We ran DFT (PBEsol) on Ba$_{2}$Ag$_{3}$PdZn$_{4}$ [C222] (remark: doubtful: a label or description may not fit the structure that was computed) and found that its energy of mixing ΔE$_{mix}$ (reference states: BaAg$_{2}$Zn$_{2}$ and BaPd$_{2}$Zn$_{2}$, both in space group I4/mmm) is 5.720 meV/atom.